## cesium cobalt sulfide Cs₃CoS₃ (space group C2/m)
r²SCAN results
net magnetic moment μ: 0.00 Bohr magnetons per atom

## intermetallic GdTaPt₆ (space group Fm3̄m)
r²SCAN results
remark: the magnetic order is undecided
net magnetic moment μ: 0.88 Bohr magnetons per atom

## holmium ruthenium boride HoRu₃B₂ (space group P6/mmm)
GGA-PBE results
remark: 4f levels left out
theoretical energy band gap: 0.00 eV

## europium rhodium hydride EuRh₂H₄ (space group I4₁/a)
r²SCAN results
D_calc: 8.39 g/cm³
E_coh: 3.62 eV/atom
electronic density of states at the Fermi level N(EF): 0.31 per eV per atom

## HfBa₂OF₆ (space group Cmcm)
r²SCAN results
formation energy from the elements: -3.88 eV/atom

## rutile zinc fluoride
PET-MAD corrected by r²SCAN results
magnitude of the volume change on melting: 17 %
specific latent heat of fusion: 400 kJ/kg

## copper oxide Cu₇O₆ (space group R3̄m)
r²SCAN results
average volume per atom: 12.8 Å³ per atom

## GaGe2As (space group R3m)
r²SCAN+rVV10 results
average volume per atom: 22.6 Å³ per atom